First-principles data

Compound & Functional & Remark & Separation work [J m⁻²] \\
\hline
Ti$_2$AlC(0001) on a 6H SiC(0001)B substrate & r²SCAN+rVV10 & this method failed a lab check: work of separation & 6.41 \\